{"formula": "ZrS2", "case": "ultrathin sheet, constrained to the SnS2 lattice", "xc": "DFT-PBE", "conduction band minimum below the vacuum level [eV]": 5.24}
{"formula": "InLaSeTe", "sg": "R3m", "xc": "revTPSS", "remark": "doubtful: it includes the strain energy of another functional's geometry", "formation enthalpy [eV atom⁻¹]": -1.19}
{"formula": "HgLiC12", "sg": "P6/mmm", "xc": "RPBE", "remark": "doubtful: it relaxed to a cell whose proportions differ from the given one's by over 8%", "calculated E_gap [eV]": 0.00}
{"formula": "SnMoS2Se2", "case": "sheet", "xc": "DFT-r2SCAN", "work function φ [eV]": 5.69}